Simulation summary

Within r2SCAN+rVV10, the reaction Si-C + NH3 → Si-NH2 + H-C of one molecule with one Si-C bond in non-crystalline SiCN hydrogenated to 39 at.% H (cell formula Si₃₆N₂₂C₂₈H₅₄) (at one 1.89 Å bond picked for a low product, with the attacked Si bonded to 1 H, 1 N and 2 C, and the leaving C to 1 H and 3 Si at angles of 90°, 110° and 146° to the bond, with the molecule beside it, before it reacts) (remark: the glass is a bond-switching model) is found to have a Bader charge on the attacked Si atom of 2.83 e, a q_Bader(leaving C) of -2.10 e, an atoms-in-molecules (AIM) net charge of the molecule's nitrogen of -1.19 e and a Bader charge on the transferred H atom of 0.40 e.
Within r2SCAN+rVV10, the reaction Si-O + HBr → Si-Br + H-O of one molecule with one Si-O bond in Si₂₇C₁₈O₄₅H₅₄ model of porous organosilicate glass (SiCOH) with two methyls for every three silicon atoms (reaction product for one scissile bond of 1.64 Å, chosen for a low-energy TS, Si under attack linked to 3 O and 1 C, leaving-group O linked to 2 Si at 128° to that bond) (remark: the glass is a bond-switching model) is found to have a Bader charge on the attacked Si atom of 3.02 e, a q_Bader(leaving O) of -1.47 e, an atoms-in-molecules (AIM) net charge of the molecule's bromine of -0.71 e and a Bader charge on the transferred H atom of 0.66 e.